First-principles data

[LAK on r2SCAN geometries] a-GaZnO (Ga:Zn = 1:1), O atom (bonded to 2 Ga and 1 Zn; 2.92 Å from the defect) at an O vacancy (charge 0; the missing O was bonded to 3 Ga; nearest metals Ga at 1.5 Å, Ga at 1.9 Å, Ga at 2.1 Å, Zn at 3.2 Å and Zn at 3.6 Å) (remark: such values missed their lab check; a learned potential made the glass; includes a lasting rearrangement of the glass): C_Q (e²qQ/h) of ¹⁷O = 4.94 MHz
[rev-vdW-DF2] atomic B on the stepped Ir(211) surface, 1.4 B atoms/nm², most stable site: frozen-host frequency of the lowest-lying of the three vibrational modes of the boron atom = 411 1/cm, wavenumber ν̃ of the second highest of three localised boron vibrations in a static lattice = 527 1/cm, frozen-host frequency of the hardest of the three vibrational modes of the boron atom = 552 1/cm
[HSE06-D3(BJ)] MgO(100), clean surface, band of the C-H stretch of CH3 bonded to N (the 2nd highest in wavenumber of 3 such; 2 modes per cell) at the reacting site after the step SiMe3(NMe2) → SiMe3* + NMe2*, in-plane cell area of 1.4 nm² (remark: such values missed their lab check in r2SCAN+rVV10; the product may have lower forms): ω_harm (intensity-weighted mean) = 2902 1/cm
[DFT (r2SCAN)] oxygen vacancy near the a-SiO2/β-Ga2O3(-201) interface, β-Ga2O3 side of interface 1, 3.7 Å deep, site bound to 3 Ga atoms (remark: one site in one model; a nearby site is lower; a lower state of another sort isn't counted; not converged with the cell's size; the same calculation in HSE06 missed its lab check): Hubbard U of the defect level, U_eff, with q = +1 as the middle charge state = -0.58 eV
[DFT (r2SCAN)] amorphous Ga-Zn oxide (Ga:Zn = 5:1), O atom (bonded to 1 Ga and 2 Zn; 3.61 Å from the defect) at interstitial H (charge +1; as a hydroxyl; nearest metals Ga at 2.4 Å, Ga at 2.5 Å, Ga at 2.9 Å, Ga at 3.0 Å and Ga at 3.0 Å) (remark: not checked against measurements; a learned potential made the glass; without the cell's charged background, about 0.2 eV higher per unit of positive charge; with the core hole its sign may differ): initial-state O 1s core-level binding energy shift relative to the O average in the defect-free film = -0.22 eV, O 1s binding energy shift in the initial-state approximation, relative to the same atom without the defect = 0.14 eV
[DFT (r2SCAN)] 4H-SiC (P63mc), S migration by the vacancy mechanism, path: the lowest for long-range travel within one plane, on Si's site, paired with a vacancy of Si, charge +1 (remark: not checked against measurements): migration energy ΔE_m = 5.76 eV
[TASK on r2SCAN geometries] F_O-doped Zn2SnO4 (P4122) at 3.12% site fraction, 1.5×10²¹ F/cm³, q = 0 dopants repeated periodically, site bonded to 3 Zn and 1 Sn, r2SCAN lattice constants of the undoped host, site point group 1, spin-orbit omitted (remark: the same calculation in HSE06 missed its lab check; another form is close in energy, and other methods may prefer it): theoretical doping-induced band gap change between the host-like band edges = -0.105 eV
[r2SCAN + one-dimensional multiphonon theory with HSE06 coupling] wurtzite GaN (P63mc), B on Ga's site next to Li on Ga's site, net spin 1 μB at charge +1 and 0 μB at charge 0, in a metastable form at charge +1 (remark: the same atoms are lower as another defect; the spin is unsure; one charge would lose its carrier to a band; such values missed their lab check badly, and real capture can be far faster): direct multiphonon hole capture cross-section at 300 K, charge state 0 = 5.4e-18 cm²